Calculated properties

Sc$_6$ZnGeN$_8$ in P$\bar{4}$2m was studied in vdW-DF-C09 (remark: doubtful: it includes the strain energy of another functional's geometry), where its ΔE$_f$ equals -1.57 eV atom⁻¹.
MgO in P4$_2$/mnm was studied in DFT-PBEsol, where its calculated E$_g$^dir equals 3.381 eV. Measurements on MgO (rock-salt, Fm-3m) find a band gap of 7.8 eV (approximate).
Cu$_2$CdSiS$_2$Te$_2$ in C2 (+1% [001] uniaxial strain) was studied in PET-OMat-S (machine-learned potential), where its strain-induced change in total energy equals 0.321 meV atom⁻¹ and its axial stress under uniaxial loading (tensile positive) equals 0.441 GPa.
Within DFT-PBEsol, AlBP2 in P3m1 (+2% uniaxial strain along [11-20]) is found to have an average volume per atom of 16.0 A^3/atom.
Within PBEsol+U, ScLiO2 in P63/mmc is found to have an average volume per atom of 12.3 A^3/atom.
Mg$_3$CaO$_4$ in Pmmm was studied in r²SCAN-L, where its average volume per atom equals 10.5 A^3/atom.
In$_4$Sn in C2/m (-0.75% (001) biaxial strain) was studied in PET-OMat-S (machine-learned potential), where its average volume per atom equals 27.5 A^3/atom.
Within DFT-PBEsol, ordered In$_{0.25}$Al$_{0.5}$Ga$_{0.25}$As$_{0.25}$Sb$_{0.75}$ in Pm is found to have a Voigt–Reuss–Hill shear modulus of 28.62 GPa, a polycrystalline Young's modulus (Hill) of 72.89 GPa, a Γ-point frequency of the computational cell's topmost phonon branch of 322.1 cm^-1, an E$_{mix}$ (ref. InAl$_3$AsSb$_3$ and InGa$_3$AsSb$_3$, both Pm) of -8.009 meV atom⁻¹, a VRH Poisson's ratio of 0.274 and a Vickers hardness (empirical model) of 4.321 GPa.